Computed values

Within the RPA on a reaction (on r2SCAN's orbitals), trigonal MgAl₂Se₄ [P-3m1] is found to have a reaction energy ΔE_r for liberating Se(s) at the RPA level of 1.82 eV per Se atom. Within the RPA on a reaction (on r2SCAN's orbitals), orthorhombic Mg₂HfSe₄ [Cmmm] (reaction: release_Se) is found to have a reaction energy ΔE_r for liberating Se(s) at the RPA level of 1.64 eV per Se atom.